- monoclinic HfO2 [P21/c], F on O's site next to interstitial H, on the O site with 3 Hf neighbours at a mean 2.08 Å, net spin 0 μB at charge 0 and 1 μB at charge -1: DFT-r2SCAN (remark: one charge is never the lowest (negative U); one charge would lose its carrier to a band; the host also self-traps holes; such energies were too low in their lab check) vertical emission energy if radiative (hole capture at charge -1) 3.93 eV